In2AlN3 (Cmc21), interstitial H / DFT (r2SCAN) / relaxation volume of one H interstitial: 10.6 Å3 / ΔM_tot of the cell on adding one H atom: 0.00 Bohr magnetons
rhombohedral ordered Mg0.5Cd0.5O (R-3m), hydrogen interstitial (H(i)) / DFT (r2SCAN) / relaxation volume of one H interstitial: 9.5 Å3 / ΔM_tot of the cell on adding one H atom: 0.00 Bohr magnetons